Computed values

[r2SCAN molecular dynamics] hydroxylated m-HfO2 (-111) with 2.3/nm² terminal OH and 2.3/nm² bridging OH, subsequently modified by replacing OH with F (3.1/nm²), recoil ejection of Hf from the surface, θ = 0° kick along the outward normal to Hf, anchored by 6 Hf-O and 1 Hf-F bonds, 2.01 Å below the highest atom, 1.31 nm² cell, 0 K (remark: not checked against measurements; may be off, as the trajectory didn't conserve energy well; it passes close to another atom): threshold recoil energy (at which the Hf leaves as HfFO(OH)) = 23.6 eV